Calculated properties

- MgZnO2 (Pmc21) with Ce on 3.12% of the Mg sites (6.6×10²⁰ cm⁻³), ordered alloy, periodic array of neutral dopants, at the undoped r2SCAN lattice, no spin-orbit coupling: TASK on r2SCAN geometries (remark: not checked against measurements) ΔE_VBM (doped minus undoped, host cores aligned) -0.019 eV, band-unfolding weight of the VBM state 95 %, atom-projected weight of Ce at the valence band edge E_V 0.1 %, valence band edge spin splitting (minority minus majority) 0.000 eV, doping-induced conduction band edge shift (aligned at the host cores) -0.074 eV, spectral weight retained by the conduction band edge 94 %
- GaP (space group F-43m) doped with 7.7×10²⁰ cm⁻³ Ge occupying 3.12% of the P sublattice, periodic charge-neutral doping, pristine r2SCAN lattice constants, SOC not included: r²SCAN (remark: not checked against measurements) ΔE_VBM (doped minus undoped, host cores aligned) 0.195 eV, band-unfolding weight of the VBM state 86 %, atom-projected weight of Ge at the valence band edge E_V 9.2 %, doping-induced conduction band edge shift (aligned at the host cores) 0.047 eV, spectral weight retained by the conduction band edge 99 %, Ge share of the CB edge 0.6 %